DFT results

When Al1 Ga1 In1 N2 P1 (#5) is calculated with r2SCAN, the formation energy is -0.5 eV atom⁻¹.

When the (001) surface of NpS2 (P4/nmm) (14.9 Å film) is calculated with LDA, the magnetization M is 1.2 μB per atom.